DFT results

GeSi5 [I-4m2], neutral Ge interstitial, 30-atom cell, Ge-rich by DFT-PBE -> formation enthalpy 3.70 eV
NaAlSi [P4/nmm], neutral Si vacancy, under +0.75% of biaxial strain in the (001) plane, 24-atom cell, from the pure elements by SCAN (remark: doubtful: it includes the strain energy of another functional's geometry) -> formation enthalpy 1.42 eV